Calculations on a top La atom (originally bonded to 8 Cl) carrying 2 OH (the surface has 2 Cl fewer) on LaCl₃(101̄0) surface (1.96 nm^2 surface supercell) with r²SCAN+rVV10 yield a Bader charge of the La atom of 2.18 e, a total Bader charge of the ligands of -1.44 e, an outward displacement of the La atom of -0.30 Å, a length of the La atom's shortest bond to the surface of 2.83 Å and a number of the La atom's remaining bonds to the surface of 6. Calculations on La on Cd's site in Mg3CdTe4 (P-43m) (an ordered alloy) with r²SCAN+rVV10 yield a Bader charge of the La atom (defect charge +1) of 1.76 e. Calculations on a top La atom (originally bonded to 9 F) carrying 2 OH (the surface has 2 F fewer) on LaF3(0001) (1.33 nm² cell) with r²SCAN+rVV10 yield a Bader charge of the La atom of 2.37 e, a total Bader charge of the ligands of -1.49 e, an outward displacement of the La atom of 0.02 Å, a length of the La atom's shortest bond to the surface of 2.42 Å and a number of the La atom's remaining bonds to the surface of 7. With GGA-PBEsol, we obtain for La on Ta's site in a stack of amorphous SiO2 between TaN(001) electrodes with 4.0 more O per nm² (in the electrode's outer plane at interface 1, at a site bonded to 5 N + 1 O, 8.0×10¹³ per cm²) (remark: one site in one model; includes another atom's leaving its site) a Bader charge of the La atom of 1.88 e.